Task: estimate the HSE06 hybrid DFT result for Os on In's site in bixbyite In2O3 (space group Ia-3) (charge +3, spin 1, on the In site with 6 O at a mean 2.19 Å, about C2 symmetry, nucleus: In with 6 O at 2.10 to 2.34 Å, 3.41 Å from the atom with the most spin, mean of 2 alike) (remark: the isotropic part lacks core polarization).
Answer: ¹¹⁵In isotropic hyperfine constant 47.5 MHz and ¹¹⁵In dipolar hyperfine coupling T (A∥ = A<sub>iso</sub> + 2T) 3.64 MHz